First-principles data

r²SCAN run on Y4ZrIr5 (P4/mmm) finished: ε2^inter(3 eV) = 9.4, ε2^inter(5 eV) = 12
r²SCAN run on intermetallic Ag6ZnGa (P-1) finished: ε2^inter(3 eV) = 5.3, ε2^inter(5 eV) = 3.6